DFT results

LDA gives Heusler HfCu2Al in Fm-3m a density of states within about 0.2 eV of the Fermi energy of 0.295 states/eV per atom, a Fermi-surface average of vF of 7.733 10⁵ m/s, an isotropic shear modulus μ (Hill approximation) of 57.43 GPa, an E_VRH of 153.9 GPa, a c11 of 208.1 GPa and a c12 of 136.1 GPa.